DFT results

compound; space group; method; ΔEf [eV per atom]
GdLu(PO4)2; I-4m2; r2SCAN; -3.2
NpFe2Si2; I4/mmm; r2SCAN; -0.4
Rb5SbO4Br2; Amm2; r²SCAN+rVV10; -1.8
NiIrGe2; P2_1/m; r2SCAN; -0.3